Calculated properties

formula  method  remark  energy barrier for migration along [1-10] of the pair formed by Fe on a Cu site and a Cu vacancy [eV]  energy barrier for migration along [11-4] of the pair formed by Fe on a Cu site and a Cu vacancy [eV]  iron interstitial or interstitialcy migration barrier in the [1-10] direction [eV]  iron interstitial or interstitialcy migration barrier in the [11-4] direction [eV]
Fe grain boundary diffusion along the Σ9 (221)[1-10] symmetric tilt boundary in fcc Cu  RPBE  the same calculation in r2SCAN missed its lab check  0.38  0.39  0.31  0.50